GaAs(110) slab with 6.7 HCl per nm² adsorbed on its originally bare surface, removal of one surface atom as AsCl3(g), surface unit cell of 1.35 nm² by RPBE//r2SCAN+rVV10 (remark: not checked against measurements; a rebuilt layer, which a real surface needn't reach; an upper bound) -> removal energy at the easiest site found, with any ligands taken from the surface 2.30 eV
rearranged form of hydroxylated tetragonal SrTiO3(001), SrO-ended, with OH that bridge two Sr and lattice OH, after adsorbing 6.6 HF per nm², removal of one surface atom as TiF4(g), 1.21 nm² cell by rev-vdW-DF2//r2SCAN+rVV10 (remark: not checked against measurements; a rebuilt layer, which a real surface needn't reach; an upper bound) -> removal energy at the easiest site found, with any ligands taken from the surface 6.09 eV
S/Cu(100) with 7.9 S atoms nm⁻² adsorbed on the originally clean surface, removal of one surface atom as Cu(g), surface unit cell of 1.01 nm² by RPBE//r2SCAN+rVV10 (remark: not checked against measurements; an upper bound) -> removal energy at the easiest site found, with any ligands taken from the surface 3.54 eV
initially clean (100) surface of NbN after 1.3 N per nm² have each been replaced by 3 F, removal of one surface atom as NbF(g), surface unit cell of 0.78 nm² by RPBE//r2SCAN+rVV10 (remark: not checked against measurements; an upper bound) -> removal energy at the easiest site found, with any ligands taken from the surface 6.82 eV